Simulation summary

Task: estimate the DFT-r2SCAN result for Er on In's site in zinc-blende InAs in F-43m (neutral).
Answer: Er off-site displacement Δr 0.01 Å

Q: What does DFT-r2SCAN give for erbium replacing magnesium (ErMg) in periclase (MgO) (charge state +1)?
A: The Er off-site displacement Δr is 0.00 Å.

Task: estimate the DFT-r2SCAN result for erbium replacing silicon (ErSi) in beta-Si₃N₄ (charge state -1).
Answer: Er off-site displacement Δr 0.17 Å